{"formula": "amorphous Si3N4 with 4.3 NH2 and 4.3 NH per nm²", "case": "(2,4-dimethylpentadienyl)(ethylcyclopentadienyl)ruthenium adsorbed on a full inhibitor layer of butanal (bound by butanal → C4H8O*; 0.9 per nm²), 1.16 nm² cell", "xc": "transition-state theory on optB88-vdW//r²SCAN+rVV10", "remark": "not checked against measurements; crowded by its periodic images; one patch of a glass that a learned potential made; the slab has a lower form; with estimated vibrations", "Arrhenius activation energy of molecular desorption (250 °C) [eV]": 1.17, "log10 of the rate constant of molecular desorption in s⁻¹ (150 °C)": 4.9, "log10 of the rate constant of molecular desorption in s⁻¹ (250 °C)": 7.6, "log10 of the rate constant of molecular desorption in s⁻¹ (350 °C)": 9.4}
{"formula": "rutile TiO₂", "case": "(110) film strained 25% of the way to the lattice of RhO2, space group Ima2, the ideal rutile cell's axes a ≤ b", "xc": "PBEsol on r²SCAN+rVV10 geometries", "remark": "this method missed its lab check; its symmetry isn't settled", "optical permittivity along a": 7.51, "optical permittivity along b": 7.51, "optical permittivity along c": 8.86}
{"formula": "diamond cubic elemental silicon", "sg": "Fd-3m", "case": "zinc-fluorine pair (Zn_Si–Fᵢ), charge +1, spin 1, about Cs symmetry, nucleus: Si with 4 Si at 2.34 to 2.36 Å, 5.76 Å from the atom with the most spin", "xc": "r²SCAN on HSE06 geometries", "remark": "the ground state is unsure; not fully relaxed; sensitive to the k-mesh; the isotropic part lacks core polarization", "isotropic ²⁹Si hyperfine coupling a [MHz]": -3.50, "axial ²⁹Si hyperfine coupling b (A∥ = a + 2b) [MHz]": -0.85}
{"formula": "amorphous HfO2 with 6.7 OH per nm²", "case": "reaction O-[C3H9Si]* + HfI4 → O-HfI3* + [C3H9Si]I at a full inhibitor layer of (dimethylamino)trimethylsilane (bound by SiMe3(NMe2) + H* → SiC3H9* + C2H7N; 2.5 per nm²), 1.19 nm² cell", "xc": "ωB97M-V//r²SCAN+rVV10", "remark": "not checked against measurements; one patch of a glass that a learned potential made", "reaction energy (from the separated reactants to the separated products) [eV]": -0.38}
{"formula": "H_i in a-In-Ga-Zn-O (In:Ga:Zn = 2:1:3)", "case": "mean over sites", "xc": "HSE06 (relaxed in HSE06)", "remark": "a learned potential made the glass; probably too shallow; leaves out levels buried in the valence band, so may be too shallow", "filled Kohn-Sham level of H relative to the conduction band minimum (charge -1) [eV]": -1.80}
{"formula": "isolated Sr atom on suspended single-layer h-BN containing a hexavacancy whose 6 edge atoms are each passivated by one H", "xc": "RPBE on r²SCAN+rVV10 geometries", "remark": "not checked against measurements", "barrier to pass through the sheet from where it lands [eV]": 1.75}
{"formula": "amorphous In-Ga-Zn oxide (In:Ga:Zn = 2:3:1)", "case": "O atom (bonded to 1 In, 1 Ga and 1 Zn; 2.76 Å from the defect) at an O vacancy holding two H (charge 0; as two H on metals; the missing O was bonded to 1 In and 2 Ga; nearest metals Ga at 1.8 Å, In at 2.1 Å, Ga at 2.5 Å, Zn at 3.3 Å and Ga at 3.4 Å)", "xc": "HSE06 on r²SCAN geometries", "remark": "such values missed their lab check; a learned potential made the glass", "quadrupole coupling C_Q of ¹⁷O [MHz]": 5.98}
{"formula": "the aqueous cleavage of the Ge-Cl bond of Ge(OH)3-Cl by HF", "case": "3 further explicit waters, etchant at 1 mol/L, associative path", "xc": "r²SCAN-D4/SMD//B3LYP-D4", "remark": "this method missed its lab check", "Gibbs energy of the reactant complex relative to the separated reactants (25 °C) [kJ/mol]": 12.4, "Gibbs energy of the first transition state relative to the separated reactants (Ge-F forms and H transfer, 25 °C) [kJ/mol]": 25.6, "Gibbs energy of the first intermediate relative to the separated reactants (adduct, 25 °C) [kJ/mol]": -1.1, "Gibbs energy of the second transition state relative to the separated reactants (H transfer, 25 °C) [kJ/mol]": 0.9, "Gibbs energy of the second intermediate relative to the separated reactants (adduct, 25 °C) [kJ/mol]": 2.2, "Gibbs energy of the product complex relative to the separated reactants (25 °C) [kJ/mol]": 9.6}